First-principles data

strained cells' levels (r2SCAN, without spin-orbit coupling) predicts that GaBe₂CuS₄ (I4̄2m) has a hole deformation potential of 0.9 eV.

strained cells' levels (r2SCAN, without spin-orbit coupling) predicts that AsS₂ (P2₁) has a hole deformation potential of 1.2 eV.